Computed values

## CaMnF6 (space group R-3), uniaxial [0001] strain of -4.5%
HISS results
remark: without LO-TO splitting
highest zone-center phonon frequency: 682 cm⁻¹

## Ba3Mg2As4 (space group C2/m), external pressure of 6 GPa
PET-OMAD-S+D3(BJ) (machine-learned potential) results
remark: without LO-TO splitting
highest zone-center phonon frequency: 312 cm⁻¹

## Rb2Ag2ThO4 (space group C2/m), in the unit cell of Rb2Na2ThO4
DFT-r2SCAN results
remark: without LO-TO splitting
highest zone-center phonon frequency: 540 cm⁻¹

## Sr3AsIBr2 (space group P4/mmm)
PET-MAD-S 1.6 (machine-learned potential) results
remark: without LO-TO splitting
highest zone-center phonon frequency: 160 cm⁻¹